First-principles data

## low-density amorphous InGaZnO$_{4}$ (4.75 g/cm³), free of defects
DFT (r2SCAN) results
remark: such values missed their lab check, which had only other elements; a learned potential made the glass
mean ¹¹⁵In NQCC magnitude (C_Q, average of 8 quenched configurations): 223 MHz
¹¹⁵In ⟨abs(C_Q)⟩ (min over 8 quenched cells): 188 MHz
average magnitude of the ¹¹⁵In quadrupole coupling constant C_Q, highest of 8 melt-quenched structures: 266 MHz
scatter (1σ) of the mean size of the quadrupole coupling C_Q of ¹¹⁵In (over 8 quenched samples): 23 MHz